DFT results

crystal	system	functional	remark	result
orthorhombic Pca2_1 HfO2:Mg (3.12% of cation sites) with compensating vacancies on 1.56% and additional uncompensated vacancies on 1.56% of the O sites	zero external stress, single Hf31MgO62 SQS cell, concerted ferroelectric switching by O migration across the cation layers via Pbcm	DFT-LDA	not checked against measurements	barrier height for polarization switching 153.0 meV per formula unit; reaction energy of polarization switching, E_final − E_initial, without dopant rearrangement 9.8 meV per formula unit; Ps along c (ΔP/2) 66.2 μC/cm²
Zn-site-doped InGaZnO4 (R3m, Zr/(Zr + Zn) = 4 at.%, N_Zr = 4.9×10²⁰ cm⁻³)	crystal with separate Ga and Zn layers, neutral dopants in a periodic supercell, undoped r2SCAN lattice parameters, without SOC	DFT (r2SCAN)	the same calculation in HSE06 missed its lab check	Fermi energy EF above the valence-band maximum (VBM) 2.870 eV; blue shift of the absorption edge 1.128 eV; optical (conductivity) effective mass of electrons 0.416 m0; ħω_p 1.80 eV
GaSe-like InS monolayer supported on a polar α-In2Se3-like In2S3 monolayer	1×1 on 1×1 supercells, polar layer strained to fit, its dipole pointing away from the GaSe-type InS on its sixfold side	rev-vdW-DF2	not checked against measurements	distance from the top atomic plane of the lower layer to the bottom atomic plane of the upper layer 2.850 Å; electrostatic potential step ΔV (upper minus lower vacuum) -1.322 V
α-cristobalite SiO2(101) with single silanols (one OH per surface Si) at 4.9 per nm²	reaction O-Hf(MeCp)2(OMe)* + O3 → O-Hf(MeCp)(OMe)(MeCpO3)* (oxidant's insertion; following O-H* + Hf(MeCp)2Me(OMe) → O-Hf(MeCp)2(OMe)* + CH4; the grafted Hf is bonded to one O of the surface), surface supercell of 1.63 nm²	rev-vdW-DF2//r2SCAN+rVV10	not checked against measurements; one determinant describes ozone poorly	ΔE‡_rev, largest rise from a minimum to a saddle 0.30 eV
HF2⁻-induced splitting of Sn(OH)3-OSn(OH)3 (SnO2 model cluster) at its Sn–O bond under aqueous conditions	extra explicit waters: 2, etchant: 1 M, path: new group binds to the metal first	PBE0-D3(BJ)/SMD//B3LYP-D4	this method missed its lab check; the metal has fewer neighbors than in many solids, so may react far more easily than its film; the metal may hold too few waters; ωB97M-V's barriers on metals are below measured ones; forms with a further bridge, which can be much lower, were left out	overall free-energy barrier ΔG‡ (25 °C, largest climb from the reactants or any earlier minimum) 51.6 kJ mol⁻¹; log10 of the pseudo-first-order Eyring rate constant per bond in s⁻¹ at 25 °C and 1 mol/L etchant 3.8
a-Ga-Zn-O (cation ratio Ga:Zn = 2:1)	defect-free, melt-quenched sample 8	HSE06 ΔSCF on r2SCAN geometries	such values missed their lab check; a learned potential made the glass	change in the mean core-level separation Eb(O 1s) − Eb(Ga 2p) compared with the β-Ga2O3 crystal -0.06 eV; Δ(ΔBE) vs. crystalline ZnO (mean O 1s BE minus mean Zn 2p BE) 0.00 eV
interstitial H in amorphous In-Ga-Zn oxide (In:Ga:Zn = 4:1:1)	-	hybrid DFT (HSE06)	a learned potential made the glass; not checked against measurements; the RPA puts such levels lower in energy; some of its traps are shallow in r2SCAN, and may ionise in a larger cell	standard deviation among sites of the charge-state transition level (+1/-1), after any energetically downhill hop in either charge state 0.22 eV
diamond cubic silicon	nearest-neighbor B_Si–Pt_Si pair, net magnetization 1 μB (q = 0), 0 μB (q = -1)	DD-r2SCAN	such values missed their lab check	relaxation energy in charge state 0, from the equilibrium geometry of charge state -1 0.09 eV; SHR in charge state 0, from the geometry of charge state -1 3.9; effective harmonic phonon energy of the q = 0 potential energy curve in the 0/-1 configuration coordinate diagram 23 meV; relaxation energy in charge state -1, from the equilibrium geometry of charge state 0 0.09 eV; SHR in charge state -1, from the geometry of charge state 0 4.0; effective harmonic phonon energy of the q = -1 potential energy curve in the 0/-1 configuration coordinate diagram 24 meV
bare monoclinic ZrO2(001)	ordered monolayer of the carboxylic acid C13H26O2 (R-COOH → RCOO* + H*, R = dodecyl, H* on a surface anion), 3.73 molecules per nm², 1 per cell	BEEF-vdW on rev-vdW-DF2 geometries	this kind of calculation missed its lab check; such changes were mostly too negative; the surface may rebuild to a lower form; includes a rearrangement of the surface	Φ_coated − Φ_uncoated (step in E_vac at zero band bending) -1.41 eV
reaction Ru(CH2CHCHCH2)(PhEt)* → Ru(CH2CHCHCH)(PhEt)* + H* on Ru(0001) precovered with 7.5 O per nm²	1.59 nm² cell, PhEt: ethylbenzene	harmonic transition-state theory on optB88-vdW//rev-vdW-DF2	the same calculation in rev-vdW-DF2 missed its lab check on clean surfaces' barriers; the barrier may be far too high, as the path may not begin at the reactant's lowest pose; may be too fast, as any rise to the separated fragments isn't counted	common logarithm of the reaction probability per surface collision from the gas phase at 300 °C, layer blocking not included 0.0
CF3CHCHC(CF3)O adsorbate on Al/Cu-terminated θ-phase CuAl2(101)	-	detailed balance with unit sticking on r2SCAN+rVV10//rev-vdW-DF2	the same calculation in rev-vdW-DF2 missed its lab check on binding energies; the surface itself rearranges	log10 k_des (s⁻¹) at 200 °C -7.3; log10 k_des (s⁻¹) at 300 °C -2.7; log10 k_des (s⁻¹) at 400 °C 0.5
Al(C2H5)3(ads) on RuAl(100) (Al-term., 7.4 CO/nm² preadsorbed)	A = 1.07 nm²	rev-vdW-DF2	the layer rearranges into a lower form than its reference	adsorbate net charge from Bader charge analysis 0.01 e; work-function difference between the surface with and without the adsorbate 0.16 eV; top harmonic vibrational frequency of the adsorbed species 3015 cm^-1
NH2/NH-terminated a-Si3N4, reconstructed, then dosed with HCl at 0.9 nm⁻²	recoil ejection of Cl from the surface, 6.127 eV primary knock-on atom Cl, 0.42 Å deeper than the outermost atom, 1 Cl–Si bond to the slab, directed along the normal toward vacuum, 1.16 nm² cell, 0 K, one simulation	r2SCAN molecular dynamics	the fragment may still share charge with the slab where its flight was stopped; a learned potential made the glass	net potential-energy increase ΔEp after 10.3 fs 1.03 eV; net potential-energy increase ΔEp after 19.3 fs 2.07 eV; net potential-energy increase ΔEp after 31.3 fs 3.06 eV; net potential-energy increase ΔEp after 44.8 fs 3.73 eV; net potential-energy increase ΔEp after 59.8 fs 4.13 eV
rock-salt magnesium oxide	nearest-neighbor F_O–V_Mg pair, charge +1, spin 1, about Cs symmetry, nucleus: O with 5 Mg at 2.13 to 2.24 Å, 2.96 Å from the atom with the most spin	r2SCAN on HSE06 geometries	HSE06, which gave the structure, may spread the hole too far	CQ(¹⁷O) -10.1 MHz; Voronoi spin population of the atom 0.569 electrons
BAs (space group F-43m) doped with 5.7×10²⁰ cm⁻³ Be occupying 1.56% of the B sublattice	periodically repeated neutral dopants, lattice constants fixed at the undoped r2SCAN values, no SOC	HSE06 on r2SCAN geometries	this method missed its lab check	optical m* for p-type carriers 0.339 m0; ħω_p 1.52 eV
H-covered InN(0001)	reaction GeH4(g) + H* → GeH3* + H2(g) (exchange with a surface group; the molecule's H atom bonds to the surface group's H atom, and the rest of the molecule stays on the surface) at a surface In atom, H on three top atoms in four, 1.30 nm² cell	HSE06-D3(BJ)//r2SCAN+rVV10	not checked against measurements	energy of adsorption before reaction, with negative values for bound states -0.65 eV; energy change on going from the separated reactants to the separated products -0.57 eV; reaction energy to the adsorbed product state, referenced to the separated reactants, before desorption -0.76 eV; ΔE_des of the gaseous product 0.19 eV